First-principles data

With r²SCAN ΔSCF, we obtain for a Ga atom (neighbours O at 1.85, 1.85 and 1.87 Å; H at 1.59 Å; nearest metal Ga at 3.03 Å; 1.59 Å from the defect) at an O vacancy holding two H (charge 0; as two H on metals; the missing O was bonded to 1 In and 2 Ga; nearest metals Ga at 2.0 Å, Ga at 2.0 Å, In at 2.4 Å, Zn at 2.9 Å and Zn at 3.0 Å) in glassy InGaZnO4 (remark: not checked against measurements; a learned potential made the glass) a Ga 2p core-level binding energy shift relative to the Ga average in the defect-free film of 0.15 eV.